Computed values

Crystal & Symmetry & Theory & Result \\
\hline
Cu3 Hf1 S4 & #38 & r2SCAN & density of states at the Fermi level with spin-orbit coupling 0.50 per eV per atom; SOC-corrected cohesive energy 4.48 eV per atom \\
Cl8 Co2 Pb1 Rb1 & #148 & r2SCAN+U+rVV10 & density of states at the Fermi level with spin-orbit coupling 0.41 per eV per atom \\